BeGa2Te4 (space group I-4), +1% biaxial strain in the (001) plane by GGA-PBEsol -> CBM effective mass 0.32 mₑ
Tl$_3$RbCs$_2$I$_6$ (space group C2/m) by HSE06 -> CBM effective mass 0.44 mₑ
HgRb$_2$Cs$_2$Sb$_2$ (space group R$\bar{3}$m), +2% biaxial strain in the (0001) plane by r²SCAN -> CBM effective mass 0.29 mₑ
C18H4F4N4S4 (space group P-1), at 2 GPa by r2SCAN+D3(BJ) (remark: doubtful) -> CBM effective mass 1.56 mₑ
CdMg$_2$As$_2$O$_8$ (space group P$\bar{1}$), on the lattice of Mg2CuAs2O8 by r²SCAN (remark: doubtful) -> CBM effective mass 0.39 mₑ
Na2Ga2SeTe3 (space group Fmm2), +2.4% biaxial strain in the (010) plane, other dimensions held by GGA-PBEsol -> CBM effective mass 0.25 mₑ
tetragonal TaCaNO₂ (space group P4/mmm, #123) by LDA (VWN) -> CBM effective mass 0.36 mₑ
HfCs$_2$I$_3$Cl$_3$ (space group Fmm2) by r²SCAN (remark: doubtful) -> CBM effective mass 1.41 mₑ
trichloromethane (space group P6$_3$), at 8 GPa by rVV10 -> CBM effective mass 1.03 mₑ
Na2CN2 (space group C2/m), +2% biaxial strain in the (001) plane, other dimensions held by TASK -> CBM effective mass 0.66 mₑ
ZnAg$_2$SiTe$_4$ (space group I$\bar{4}$2m) by r2SCAN-L -> CBM effective mass 0.08 mₑ
Zn$_3$HgSSe$_3$ (space group Cm) by r²SCAN -> CBM effective mass 0.10 mₑ
scandium oxyiodide (space group Pmmn) by rVV10 -> CBM effective mass 1.38 mₑ
Ca2ScAsO6 (space group Fm-3m) by MS-PBEl -> CBM effective mass 0.55 mₑ
YAuOS (space group Cmme), +2% biaxial strain in the (001) plane, other dimensions held by GLLB-SC -> CBM effective mass 1.30 mₑ
C$_5$H$_{10}$N$_2$S$_2$ (space group C2/c) by r2SCAN+D3(BJ) -> CBM effective mass 2.86 mₑ
Pd$_2$TeSeO$_6$ (space group Cm), +2% uniaxial strain along [010] by HSE06 -> CBM effective mass 0.86 mₑ
C8H10N2 (space group P21/c), at 4 GPa by rVV10 -> CBM effective mass 1.44 mₑ
zinc-blende carborundum, +1% biaxial strain in the (111) plane by AM05 -> CBM effective mass 0.29 mₑ; vs experimental value: unstrained SiC (3C, F-43m): electron mass = 0.32 m_e (conductivity)
TiBi$_2$CaO$_6$ (space group P$\bar{6}$m2) by r²SCAN -> CBM effective mass 0.99 mₑ
SnMg$_6$O$_8$ (space group Fm$\bar{3}$m), +0.75% biaxial strain in the (001) plane by HSE06 -> CBM effective mass 0.35 mₑ
C$_7$H$_6$P$_2$ (space group P2$_1$) by HSE06+D3 -> CBM effective mass 2.52 mₑ
C$_4$H$_{15}$B$_{11}$Br$_6$Pb (space group P$\bar{1}$) by PBEsol+D3 -> CBM effective mass 1.07 mₑ
ZnCdTe$_2$ (space group P$\bar{4}$m2), +1% uniaxial strain along [110] by r²SCAN -> CBM effective mass 0.10 mₑ